Simulation summary

formula; system; method; remark; core-level O 1s binding-energy shift (relative to its element's mean in the defect-free film) [eV]
low-density a-InGaZnO₄ (ρ = 5.24 g/cm³); "O atom (of a hydroxyl; neighbours In at 2.27 Å (which has 5 O), In at 2.31 Å (6 O), In at 2.31 Å (5 O); H at 0.997 Å; 1.0 Å from the defect) at interstitial H (charge -1; as a hydroxyl; nearest metals In at 2.6 Å, In at 2.6 Å, Ga at 2.7 Å, Ga at 2.8 Å and In at 2.8 Å)"; HSE06 ΔSCF on r²SCAN geometries; "a learned potential made the glass; metals trap two of the electrons, and in HSE06 such forms are almost never as stable as charge +1; without the cell's charged background, about 0.2 eV higher per unit of positive charge"; 1.15